Simulation summary

Formula, Symmetry, System, Functional, Remark, Result
monoclinic HfO2, -, "C_O-La_Hf pair, 3-coordinate O site, mean O–Hf bond length 2.08 Å, spin-only moments 2 μB (charge +1) and 1 μB (charge 0), charge 0 in a higher-lying local minimum", DD-r2SCAN, "it has rearranged away from the named sites; one charge is never the lowest (negative U); the host also self-traps holes; such barriers missed their lab check, and real ones can be far lower", "classical hole capture barrier at charge 0 from the configuration coordinate diagram 1.11 eV; Eb (Marcus), hole capture, q = 0 1.17 eV"
α-Al2O3, "R-3c, rhombohedral", "Mo_Al center, N↑ − N↓ equivalent to 1 μB at q = +2 and 2 μB at q = +1", HISS, "from an extrapolated curve; such barriers missed their lab check, and real ones can be far lower", classical hole capture barrier at charge +1 from the configuration coordinate diagram 0.39 eV
GaN, -, "B_Ga-Vac_Ga pair, N↑ − N↓ equivalent to 2 μB at q = +1 and 3 μB at q = 0", HISS, "the same atoms are lower as another defect; may be a broken-symmetry spin state; the spin is unsure; the carrier's state changes on the way, so the curve is extrapolated; the carrier changes its orbital on the way; from an extrapolated curve; such barriers missed their lab check, and real ones can be far lower", "classical electron-capture energy barrier from the crossing of the configuration-coordinate curves, initial charge +1 1.73 eV"
4H-SiC, -, "Y_Si center, at the k site of Si, total magnetic moment 0 μ_B for q = +1 and 1 μ_B for q = 0", DD-r2SCAN, "the spin is unsure; may be a broken-symmetry spin state; the carrier changes its orbital on the way; such barriers missed their lab check, and real ones can be far lower", "classical hole capture barrier at charge 0 from the configuration coordinate diagram 0.00 eV; Eb (Marcus), hole capture, q = 0 0.00 eV"